Computed values

DFT-r2SCAN gives K3GeO3(NH2) in P-1 a highest lattice vibrational frequency of 3365 1/cm, an ωLO,max at Γ of 3365 1/cm, a phonon band centre of 572 1/cm, a Debye temp. (from avg. phonon frequency) of 1096 K, a width of the widest forbidden frequency range between phonon bands of 1594 1/cm and an energy of zero-point lattice vibrations of 106.3 meV per atom.

HSE06 + spin-orbit coupling gives holes in KSbP2S6 in P21 an absolute Seebeck coefficient S(T = 300 K) at doping level N = 1e+18 cm⁻³ of 577 uV/K, an absolute Seebeck coefficient S(T = 300 K) at doping level N = 1e+19 cm⁻³ of 381 uV/K, an absolute Seebeck coefficient S(T = 300 K) at doping level N = 1e+20 cm⁻³ of 203 uV/K and an absolute Seebeck coefficient S(T = 300 K) at doping level N = 1e+21 cm⁻³ of 101 uV/K.

r2SCAN+U predicts that Co3B2O6 in #58 (300 K) has a phonon frequency at 50% of cumulative κ_lat (grain size 100 nm) of 95 1/cm and a phonon frequency at 90% of cumulative κ_lat (grain size 100 nm) of 241 1/cm.

r2SCAN + spin-orbit coupling gives negative charge carriers (e⁻) in hexagonal CdCsBr3 an absolute Seebeck coefficient S(T = 600 K) at doping level N = 1e+18 cm⁻³ of -453 uV/K, an absolute Seebeck coefficient S(T = 600 K) at doping level N = 1e+19 cm⁻³ of -260 uV/K, an absolute Seebeck coefficient S(T = 600 K) at doping level N = 1e+20 cm⁻³ of -105 uV/K and an absolute Seebeck coefficient S(T = 600 K) at doping level N = 1e+21 cm⁻³ of -63 uV/K.

r2SCAN+rVV10 predicts that CdHgS2 in #160 has a centroid of the Hg-projected phonon DOS of 56 1/cm, a centroid of the Cd-projected phonon DOS of 98 1/cm and a centroid of the S-projected phonon DOS of 243 1/cm.

DFT-r2SCAN gives Ga6PdLa in #123 a vib. free energy (50 K) of 25 meV per atom, a vib. free energy (100 K) of 20 meV per atom, a vib. free energy (200 K) of -3 meV per atom, a vib. free energy (298 K) of -37 meV per atom, a vib. free energy (600 K) of -185 meV per atom and a vib. free energy (1000 K) of -442 meV per atom.

HSE06 + spin-orbit coupling gives PtSi3As2 in #1 a σ/τ in the direction of maximum conductivity at zero doping and T = 600 K of 0.0053 ×10¹⁸ per Ω m s, a σ/τ in the direction of maximum conductivity at zero doping and T = 900 K of 0.13 ×10¹⁸ per Ω m s, an undoped σ/τ along the second-best conducting axis at 600 K of 0.0037 ×10¹⁸ per Ω m s, an undoped σ/τ along the second-best conducting axis at 900 K of 0.085 ×10¹⁸ per Ω m s, a smallest principal value of intrinsic σ/τ at 600 K of 0.0019 ×10¹⁸ per Ω m s and a smallest principal value of intrinsic σ/τ at 900 K of 0.069 ×10¹⁸ per Ω m s.

DFT-r2SCAN gives RhScMgO4 in #74 (600 K) an a-axis κph within one 100 nm crystallite of 8.9 W m-1 K-1, a b-axis lattice thermal conductivity of a single 100 nm grain of 11 W m-1 K-1 and a c-axis lattice thermal conductivity of a single 100 nm grain of 7.2 W m-1 K-1.